DFT results

HfZrO4 in Pc, monoclinic, La-for-Hf substitution neighboring a F-for-O substitution, polar orthorhombic phase, Hf and Zr in alternate (001) planes, charge +1, spin 1/2, on the O site with 1 Hf and 2 Zr at a mean 2.11 Å, about C1 symmetry, nucleus: Zr with 7 O at 2.02 to 2.29 Å, 4.02 Å from the atom with the most spin; HSE06 (remark: a lower, rearranged state exists; the isotropic part is numerically unsure by about 3 MHz; the isotropic part lacks core polarization); ⁹¹Zr isotropic hyperfine coupling constant: -14.9 MHz
the reaction SiH3Cl* → SiH3* + Cl* on Ni/Si-terminated NiSi(111) precovered with 8.6 CO per nm², 1.16 nm² cell; RPBE//rev-vdW-DF2 (remark: not checked against measurements; the surface itself rearranges; the layer rearranges into a higher form than its reference, and a lower one may exist); surface reaction energy ΔE, each adsorbate in its own cell: -0.17 eV
complex of one oxygen vacancy and 2 fluorine atoms near the interface of Si4O5N2 on Si(001), located in Si, interface 2 at a distance of 0.6 Å; HSE06 (remark: one site in one model; a nearby site is lower; a lower state of another sort isn't counted; not checked against measurements); passivation energy relative to F2 molecules (negative if exothermic) with the Fermi level at Si midgap: -7.32 eV; passivation reaction energy (negative if exothermic) from 2 HF, releasing H2 (Fermi level at mid-gap of Si): -1.51 eV
a 6-atom Nb cluster on bare GaN(10-10), lowest form found, unreacted with the surface; rev-vdW-DF2 (remark: the same calculation in r2SCAN+rVV10 missed its lab check; the intact adatom is only metastable; a larger cell may hold a lower, longer shape; rests on an intact structure that is metastable against reacting with the surface; the flat form isn't level); per-atom dissociation energy of the supported cluster into isolated adatoms: 0.49 eV; reaction energy for cluster(N) → cluster(N−1) + isolated adatom, all adsorbed: 0.73 eV
second transition state in the aqueous cleavage of the Ti-N bond of TiF3-NHTi(OH)3 (a cluster model of the oxidised surface of a nitride of Ti) by HF with H3O⁺, 3 further explicit waters, etchant at 1 mol/L, its parts already together, a path on which the metal first binds the new group; at this point: H transfer; ωB97M-V/SMD//B3LYP-D4; WBI of the Ti–N bond to the leaving group: 0.41; IAO net charge q(Ti) of the central atom: 1.60 e; IAO atomic charge on the departing N atom: -0.91 e
bare (0001)-oriented ruthenium surface, W atom (in Cl4W; bonded to 4 Cl, and to 3 Ru of the surface) of reacted WCl6 (split into Cl4W (on Ru) and 2 × Cl (on Ru)), coverage 0.99 × 10¹⁴ cm⁻²; PBEsol ΔSCF on r2SCAN+rVV10 geometries (remark: not checked against measurements; other products may be lower; less sure for a transition metal in a compound); shift in W 4f7/2 core ionisation energy (binding energy plus adsorbate-free surface work function) relative to tungsten attached to 6 Cl in WCl6 gas: -5.29 eV
ZrSi2 in Cmcm, orthorhombic, interstitial Ar, ground-state site, source gas: Ar; PBEsol on rescaled r2SCAN geometries (remark: not checked against measurements); solution energy without ZPE correction: 8.12 eV; zero-point-corrected dissolution energy (zero-point term from r²SCAN): 8.16 eV
aqueous oxidation of the Si-H bond of SiH-H on an edge of a ten-atom cage cut from silicon and capped with H, as on a (100) face (a cluster model of silicon) by H2SO5, 3 more explicit waters, c(etchant) = 1 mol/L, etchant preassembled, oxidation in one step; ωB97M-V/SMD//B3LYP-D4 (remark: this method missed its lab check); electronic energy of the pre-reaction complex with respect to the separated reactants: -24.4 kJ mol⁻¹; relative electronic energy of the product complex (separated reactants set to zero): -466.9 kJ mol⁻¹
clean a-HfO2 slab, surface O atom (bonded to H and 2 Hf; donating an H bond to O; 0.2 Å above the adsorbate-free surface's top heavy atom) beside reacted EtOH (split into C2H5O (on Hf) and H (on O)), coverage 0.84 × 10¹⁴ cm⁻²; HSE06 ΔSCF on r2SCAN+rVV10 geometries (remark: its lab check passed, but had no case like this; one small patch, and a learned potential made the glass; other products may be lower); O 1s BE (vs. E_vac of the adsorbate-free surface, one-point calibration to experiment): 536.98 eV; O 1s relative binding energy (substrate line set to zero): 1.36 eV
Si–Si bond rupture by HF in an aqueous medium for silicon modeled as SiF3-SiF3, 3 extra explicit H2O, [etchant] = 1 M, associative alternative to the lowest pathway found; ωB97M-V/SMD//B3LYP-D4 (remark: this method missed its lab check; rough, as a constrained structure stands in for a saddle); ΔG‡(25 °C, largest rise from reactants or any earlier minimum): 65.5 kJ mol⁻¹
the gas-phase dissociative electron attachment e⁻ + Fe(CO)4(NMe3) → Fe(CO)3(NMe3)⁻ + CO; r2SCAN-D4//ωB97X-D3(BJ) (remark: not checked against measurements; the double hybrid and the other functionals disagree); thermochemical threshold Eth(0 K): 0.36 eV
4H-SiC, Si vacancy neighboring a Cl-for-C substitution, C_h–Si_k site pair, total magnetization 2 μ_B (q = +1) and 1 μ_B (q = 0); r2SCAN + one-dimensional multiphonon theory with HSE06 coupling (remark: the spin is unsure; other routes probably dominate; such values missed their lab check badly, and real capture can be far faster); direct multiphonon hole capture cross-section at 300 K, charge state 0: 1.9e-19 cm²